Simulation summary

[r²SCAN] HfZr2Ta2Al2Si (space group Cmcm), (100) surface: surface energy = 2.37 J/m2
[r2SCAN+rVV10] Bi2Cd2Mn3In4Te8 (space group Pmm2): density = 5.76 g/cm³, cohesive energy = 2.94 eV/atom